DFT results

compound	space group	method	remark	result	measured
CsNiO₂	#122	r2SCAN	-	largest atomic moment 1.62 μB; magnetisation 0.00 T; lead of parallel spins over the best other order -309 meV per magnetic atom	-
Co₇Si	#229	r2SCAN	-	largest atomic moment 2.09 μB; magnetisation 1.71 T; size of the spin polarisation at Fermi level 57 %; lead of parallel spins over the best other order 128 meV per magnetic atom	-
FeScTaO₅	#129	r²SCAN+U	-	largest atomic moment 3.35 μB; magnetisation 0.00 T; lead of parallel spins over the best other order -3 meV per magnetic atom	-
CuV₈O₂₀	#38	r2SCAN	the magnetic order is undecided	largest atomic moment 0.32 μB; magnetisation 0.03 T; lead of parallel spins over the best other order 0.0 meV per magnetic atom	-
Ti3Ta2Fe10Sn5	I4/mmm	r2SCAN	-	largest atomic moment 2.15 μB; magnetisation 0.00 T; size of the spin polarisation at Fermi level 0.00 %	-
Ni₂TeS₂	#147	r²SCAN+rVV10	-	largest atomic moment 0.45 μB; magnetisation 0.02 T; size of the spin polarisation at Fermi level 31 %	-
CoAl₂	#164	r2SCAN	-	largest atomic moment 0.57 μB; magnetisation 0.00 T; size of the spin polarisation at Fermi level 0.00 %; lead of parallel spins over the best other order -11 meV per magnetic atom	-
Fe₂O₃	#12	r²SCAN+U+rVV10	-	largest atomic moment 3.91 μB; magnetisation 0.00 T; lead of parallel spins over the best other order -284 meV per magnetic atom	Fe2O3 (hematite, R-3c): ordered moment 4.9 μB (for Fe, bulk); Fe2O3 (maghemite (gamma)): saturation magnetisation 0.478 T
VPd2	Cmcm	r2SCAN	-	largest atomic moment 1.60 μB; magnetisation 0.00 T; size of the spin polarisation at Fermi level 0.00 %; lead of parallel spins over the best other order -124 meV per magnetic atom	-
Mn₃FeGe₃	#8	r2SCAN	-	largest atomic moment 3.50 μB; magnetisation 0.00 T; size of the spin polarisation at Fermi level 0.00 %; lead of parallel spins over the best other order -7 meV per magnetic atom	-
Cu₅NiAl₆Se₁₂	#25	r2SCAN	the magnetic order is undecided	largest atomic moment 0.90 μB; magnetisation 0.02 T; size of the spin polarisation at Fermi level 100 %; lead of parallel spins over the best other order 2 meV per magnetic atom	-
La₄Co₃IO₁₄	#1	r²SCAN+U	-	largest atomic moment 2.93 μB; magnetisation 0.00 T; lead of parallel spins over the best other order -75 meV per magnetic atom	-
GdVO₄	#141	r2SCAN	-	largest atomic moment 6.88 μB; magnetisation 0.00 T; lead of parallel spins over the best other order -1 meV per magnetic atom	-
CuMnAsO₄	#63	r²SCAN+U	-	largest atomic moment 4.25 μB; magnetisation 0.00 T; lead of parallel spins over the best other order -12 meV per magnetic atom	-
Sc₂NbO₅	#59	r2SCAN	-	largest atomic moment 0.46 μB; magnetisation 0.00 T	-
orthorhombic perovskite SrMoO₃	#74	r2SCAN	-	largest atomic moment 0.80 μB; magnetisation 0.00 T; lead of parallel spins over the best other order -109 meV per magnetic atom	-